crystal; symmetry; system; theory; remark; result
Hf₃Sn₂N₂ (0001); R3̄m; slab: large; BEEF-vdW, on RPBE's structures; -; energy of adsorption E_ad of hydrogen at the BEEF-vdW level 0.35 eV
Nb10O23; C2/m; (001) surface; BEEF-vdW, on RPBE's structures; -; energy of adsorption E_ad of hydrogen at the BEEF-vdW level 0.34 eV
Ti₄Ta₂PtAu₃C₄ (0001); R3̄m; slab: large; BEEF-vdW, on RPBE's structures; -; "energy of adsorption E_ad of hydrogen at the BEEF-vdW level 0.38 eV; BEEF-vdW adsorption energy of OH 0.72 eV; ΔE_H* − ΔE_OH* (BEEF-vdW) -0.34 eV"
ZrCu₂As₂ (011̄1); P3̄m1; slab: large; BEEF-vdW, on RPBE's structures; -; "energy of adsorption E_ad of hydrogen at the BEEF-vdW level 0.56 eV; BEEF-vdW adsorption energy of CO -0.72 eV; ΔE_H* − ΔE_CO* (BEEF-vdW) 1.29 eV"
Hf6C5H; C2/m; (131) surface; BEEF-vdW, on RPBE's structures; -; "energy of adsorption E_ad of hydrogen at the BEEF-vdW level -0.23 eV; energy of adsorption E_ad of sulfur at the BEEF-vdW level -2.26 eV; ΔE_H* − ΔE_S* from BEEF-vdW 2.03 eV"
HfGeS (001); P4/nmm; slab: large; BEEF-vdW, on RPBE's structures; -; energy of adsorption E_ad of hydrogen at the BEEF-vdW level 0.57 eV
Rh₂SiAs (101); Pmn2₁; slab: large; BEEF-vdW, on RPBE's structures; -; "energy of adsorption E_ad of hydrogen at the BEEF-vdW level -0.50 eV; energy of adsorption E_ad of sulfur at the BEEF-vdW level -0.95 eV; ΔE_H* − ΔE_S* from BEEF-vdW 0.45 eV"
Ti₃NbGaGe₇ (130); C2; slab: large; BEEF-vdW, on RPBE's structures; -; "energy of adsorption E_ad of hydrogen at the BEEF-vdW level -0.18 eV; energy of adsorption E_ad of nitrogen at the BEEF-vdW level -0.80 eV; ΔE_H* − ΔE_N* from BEEF-vdW 0.62 eV"
Sc₂PS (101̄4); R3̄m; slab: large; BEEF-vdW, on RPBE's structures; -; "energy of adsorption E_ad of hydrogen at the BEEF-vdW level 0.42 eV; BEEF-vdW adsorption energy of CO -0.59 eV; ΔE_H* − ΔE_CO* (BEEF-vdW) 1.01 eV"
Li₅B₆C₆ (0001); P3̄1m; slab: large; BEEF-vdW, on RPBE's structures; -; "energy of adsorption E_ad of hydrogen at the BEEF-vdW level -0.01 eV; BEEF-vdW adsorption energy of CH₃ 0.83 eV; ΔE_H* − ΔE_CH₃* (BEEF-vdW) -0.84 eV"
Ti₂TaC₃ (130); Immm; slab: large; BEEF-vdW, on RPBE's structures; -; energy of adsorption E_ad of hydrogen at the BEEF-vdW level -0.10 eV
IrPd₂₁Ge₈Te₆ (001); Cm; slab: large; BEEF-vdW, on RPBE's structures; -; "energy of adsorption E_ad of hydrogen at the BEEF-vdW level -0.17 eV; energy of adsorption E_ad of sulfur at the BEEF-vdW level -0.60 eV; ΔE_H* − ΔE_S* from BEEF-vdW 0.43 eV"
Cu₃AsTe₄ (102); I4̄2m; slab: large; BEEF-vdW, on RPBE's structures; -; "energy of adsorption E_ad of hydrogen at the BEEF-vdW level 0.07 eV; BEEF-vdW adsorption energy of CO -0.57 eV; ΔE_H* − ΔE_CO* (BEEF-vdW) 0.64 eV"
Ni₃InAs (100); Pbcm; -; BEEF-vdW, on RPBE's structures; -; "energy of adsorption E_ad of hydrogen at the BEEF-vdW level -0.35 eV; BEEF-vdW adsorption energy of CO -1.23 eV; ΔE_H* − ΔE_CO* (BEEF-vdW) 0.88 eV"
Pd₁₅PtGe₅Te₆ (001); Cm; slab: large; BEEF-vdW, on RPBE's structures; -; "energy of adsorption E_ad of hydrogen at the BEEF-vdW level -0.01 eV; energy of adsorption E_ad of sulfur at the BEEF-vdW level -0.35 eV; ΔE_H* − ΔE_S* from BEEF-vdW 0.35 eV"
Y₃InAs₃ (001); P4/nmm; slab: large; BEEF-vdW, on RPBE's structures; -; "energy of adsorption E_ad of hydrogen at the BEEF-vdW level 0.21 eV; BEEF-vdW adsorption energy of CO -0.52 eV; ΔE_H* − ΔE_CO* (BEEF-vdW) 0.73 eV"
TiVN₂ (101̄4); R3̄m; slab: large; BEEF-vdW, on RPBE's structures; relaxed again into space group C2/c; energy of adsorption E_ad of hydrogen at the BEEF-vdW level 0.31 eV
ZrGa2Ge; Cmcm; (010) surface, slab: large; BEEF-vdW, on RPBE's structures; -; "energy of adsorption E_ad of hydrogen at the BEEF-vdW level 0.13 eV; BEEF-vdW adsorption energy of OH 0.08 eV; ΔE_H* − ΔE_OH* (BEEF-vdW) 0.05 eV"
C54 TiSi2; Fddd; (111) surface, slab: large; BEEF-vdW, on RPBE's structures; -; "energy of adsorption E_ad of hydrogen at the BEEF-vdW level -0.14 eV; energy of adsorption E_ad of nitrogen at the BEEF-vdW level -0.93 eV; ΔE_H* − ΔE_N* from BEEF-vdW 0.80 eV"
Pt₂GeSi (100); P2₁/c; slab: large; BEEF-vdW, on RPBE's structures; -; "energy of adsorption E_ad of hydrogen at the BEEF-vdW level 0.11 eV; BEEF-vdW adsorption energy of CO -0.31 eV; ΔE_H* − ΔE_CO* (BEEF-vdW) 0.42 eV"
ScAu₂Ga (001); Amm2; slab: large; BEEF-vdW, on RPBE's structures; -; "energy of adsorption E_ad of hydrogen at the BEEF-vdW level -0.15 eV; energy of adsorption E_ad of sulfur at the BEEF-vdW level -1.06 eV; ΔE_H* − ΔE_S* from BEEF-vdW 0.91 eV"
HfTi₃Si₄ (210); Pm; slab: large; BEEF-vdW, on RPBE's structures; -; energy of adsorption E_ad of hydrogen at the BEEF-vdW level -0.10 eV
Hf₃PdSb₇ (100); Pnma; -; BEEF-vdW, on RPBE's structures; -; energy of adsorption E_ad of hydrogen at the BEEF-vdW level 0.04 eV
Ti3W2SbAs9; C2/m; (001) surface, slab: large; BEEF-vdW, on RPBE's structures; -; "energy of adsorption E_ad of hydrogen at the BEEF-vdW level 0.19 eV; BEEF-vdW adsorption energy of CO -0.73 eV; ΔE_H* − ΔE_CO* (BEEF-vdW) 0.93 eV"